First-principles data

W(110)-(2×1) with 0.5 ML of O in threefold hollow sites, surface W atom (bonded to O and 10 W, and to Cl of the adsorbate; 1.2 Å below the adsorbate-free surface's top heavy atom; one of 2 alike) beside reacted SiMe3Cl (split into C3H9Si (on O) and Cl (on W)), coverage 0.88 per nm² | r²SCAN+rVV10 (remark: other products may be lower) | W–O bond length: 2.08 Å | minimum W–W bond length: 2.63 Å | longest W–W bond: 3.24 Å | d(W–Cl_ads): 2.71 Å